{"formula": "hexagonal BaGaGe", "sg": "P6₃/mmc, hexagonal", "case": "Sr_{Ba} defect (site 2 of 2), 1 in 12", "xc": "HSE06", "density of states within about 0.4 eV of the Fermi level [states/eV per atom]": 0.366}
{"formula": "monoclinic Ta₄Nb₄Cr₁₂CoNi₃", "sg": "C2/m, monoclinic", "xc": "PBEsol", "density of states within about 0.4 eV of the Fermi level [states/eV per atom]": 1.226, "energy of mixing from TaNbCr3Co and TaNbCr3Ni in the P2/m structure [meV/atom]": -0.384}
{"formula": "tetragonal PdPtCo₂Ge₂", "sg": "P4mm, tetragonal", "case": "neutral Co_{Pd} defect, 24-atom cell", "xc": "PBEsol", "density of states within about 0.4 eV of the Fermi level [states/eV per atom]": 0.986, "spin polarisation near the Fermi level [%]": -46.61, "net spin moment of the cell [μB]": 5.531, "largest spin moment on one atom [μB]": 1.295}
{"formula": "hexagonal Ti₂Pd₂InGa", "sg": "P-6m2, hexagonal", "case": "neutral V_{In} defect, 36-atom cell", "xc": "HISS", "density of states within about 0.4 eV of the Fermi level [states/eV per atom]": 0.425}
{"formula": "Sc3Ir2CoSn3", "sg": "P-62m", "case": "neutral Sc vacancy, 27-atom cell", "xc": "PBEsol", "density of states within about 0.4 eV of the Fermi level [states/eV per atom]": 0.620, "net spin moment of the cell [μB]": 0.000, "largest spin moment on one atom [μB]": 0.000}
{"formula": "tetragonal Sr₂Cu₃ZnSn₄", "sg": "P-4m2, tetragonal", "case": "neutral V_{Sn} defect (site 1 of 3), 30-atom cell", "xc": "PBEsol", "density of states within about 0.4 eV of the Fermi level [states/eV per atom]": 0.373}
{"formula": "magnetite (Fe₃O₄)", "sg": "Fd-3m, cubic", "case": "Cl_{O} defect, 1 in 16", "xc": "r²SCAN", "density of states within about 0.4 eV of the Fermi level [states/eV per atom]": 0.445, "spin polarisation near the Fermi level [%]": -99.88, "net spin moment of the cell [μB]": 55, "largest spin moment on one atom [μB]": 3.983}
{"formula": "cubic YB₆", "sg": "Pm-3m, cubic", "case": "P_{B} defect, 1 in 48", "xc": "r²SCAN", "density of states within about 0.4 eV of the Fermi level [states/eV per atom]": 0.130}